DFT results

At the DD-PBE0 on HSE06 geometries level, Sn on In's site next to a vacancy of P in zinc-blende InP [F-43m] (charge +1, spin 1/2, about Cs symmetry) (remark: this charge is never the stable one) shows a sum of In atomic spin populations of 0.49 electrons, a sum of P atomic spin populations of 0.40 electrons and a sum of Sn atomic spin populations of 0.11 electrons.